Computed values

With r2SCAN+D3(BJ), we obtain for C$_{2}$Cl$_{16}$Si$_{6}$ in P$\bar{1}$ (at 4.5 GPa) a longest distance from Cl to its first shell of neighbours of 2.020 Å and a change in volume of -16.90 %.
With HSE06+D3, we obtain for C$_{4}$H$_{20}$B$_{4}$Cl$_{2}$N$_{2}$O$_{6}$ in P$\bar{1}$ (at 3 GPa) a longest distance from Cl to its first shell of neighbours of 2.122 Å and a change in volume of -14.95 %.
With HSE06, we obtain for Cs$_{4}$Ca$_{2}$Cl$_{4}$IBr$_{3}$ in Amm2 a longest distance from Cl to its first shell of neighbours of 2.734 Å.
With r2SCAN+D3(BJ), we obtain for eriochalcite (H$_{4}$CuO$_{2}$Cl$_{2}$) (at 2.5 GPa) a longest distance from Cl to its first shell of neighbours of 2.290 Å and a change in volume of -7.893 %.